La$_{2}$Ni$_{2}$In [#65] / r²SCAN / ε$_{2}$^inter(0.5 eV) 61 / ε$_{2}$^inter(0.75 eV) 46 / ε$_{2}$^inter(1 eV) 34 / ε$_{2}$^inter(1.25 eV) 27 / ε$_{2}$^inter(1.5 eV) 24 / ε$_{2}$^inter(2 eV) 20
Cu6TiNbTe8 [P-4m2] / r²SCAN+rVV10 / copper 3d density of states at the Fermi energy per eV per copper atom 0.44 / titanium 3d density of states at the Fermi energy per eV per titanium atom 1.20 / niobium 4d density of states at the Fermi energy per eV per niobium atom 0.64 / tellurium 5s density of states at the Fermi energy per eV per tellurium atom 0.004 / tellurium 5p density of states at the Fermi energy per eV per tellurium atom 0.65